formula; symmetry; system; functional; remark; result
CoSi; P213; antisite disorder, long-range order parameter 0.50, where 1 is ordered and 0 random, begun with parallel moments, atoms at rest, averaged over directions; LDA + Kubo-Greenwood on PBEsol geometries; "not checked against measurements; the true value may be far higher, owing to localization; the lattice partly rebuilt itself on relaxing; a cell changed shape, which a film might not allow; not fully relaxed"; "residual resistivity ρ_↑ of the spin channel parallel to the initial magnetic moments 500 uOhm cm; spin-down residual resistivity (spin antiparallel to the initial moments) 510 uOhm cm"
a-Co65Al35; -; melt-quenched, begun with parallel moments, atoms at rest; PBEsol + Kubo-Greenwood; "this method missed its lab check on glasses; one sample is partly crystalline; a learned potential made the glass"; "residual resistivity of one spin channel alone (spin parallel to the starting moments) 170 μΩ cm; residual resistivity of one spin channel alone (spin antiparallel to the starting moments) 310 μΩ cm"